Simulation summary

a 5-layer stack of BN in Ab Bc Ab Ca Ab stacking, sites lettered from the bottom, anions in capitals
functional: HSE06 on r2SCAN+rVV10 geometries
remark: not checked against measurements
mean electrostatic potential at layer 2's atoms minus layer 1's (from the bottom): 129.7 mV
mean electrostatic potential at layer 3's atoms minus layer 2's (from the bottom): -113.6 mV
mean electrostatic potential at layer 4's atoms minus layer 3's (from the bottom): -115.2 mV
mean electrostatic potential at layer 5's atoms minus layer 4's (from the bottom): 87.8 mV